DFT results

Task: estimate the r2SCAN+rVV10 result for a (100)-oriented surface of high-pressure UO3 (slab thickness = 13.0 Å).
Answer: surface energy 0.98 J m⁻²

Q: What does r2SCAN give for a neutral Cu vacancy (site 1 of 3) in YZr2Cu9 (R-3m) (36-atom cell)?
A: The electronic DOS in a window of about ±0.4 eV centered on the Fermi energy is 0.812 states/eV per atom.

Q: What does HSE06 give for a film with its surfaces parallel to the (001) planes of CoNi2 (thickness: approx. 10 Å)?
A: The WF is 4.49 eV.

Task: estimate the HSE06 result for Sr_K in KNaCd2Sb2 (No. 164) (1/4 substitution).
Answer: calculated E_LUMO − E_HOMO 0.000 eV

Task: estimate the r2SCAN+rVV10 result for neutral F_i in WMoSe4 (No. 187) (24 atoms per supercell).
Answer: calculated E_LUMO − E_HOMO 0.000 eV

Q: What does PBEsol give for the (11-20) surface of MgCdZn2Te4 (R3m) (8.8 Å film)?
A: The electron affinity is 3.55 eV.

Q: What does HSE06 give for the (110) surface of Mg5ZnO6 (P-4m2) (7.9 Å film)?
A: The surface energy is 1.04 J m⁻².

Task: estimate the BLYP result for the (010) surface of P4N6O (Pnnm) (10.3 Å film).
Answer: ionization potential (IP) 6.31 eV

Q: What does r2SCAN give for Nb3WC4 (R-3m)?
A: The a-axis length is 3.148 Å and the unit cell dimension c is 30.80 Å.

Q: What does PBEsol give for PdPt2Si2 (No. 127)?
A: The ΔEf is -0.56 eV per atom.

Q: What does HSE06 give for C substituting for B (6-fold site) in IrB3 (P63/mmc) (1 in 54)?
A: The electronic DOS in a window of about ±0.4 eV centered on the Fermi energy is 0.307 states/eV per atom.

Q: What does HSE06 give for a (110)-oriented surface of HfZr4Ag (No. 123) (slab thickness = 8.8 Å)?
A: The calculated band gap Eg is 0.00 eV.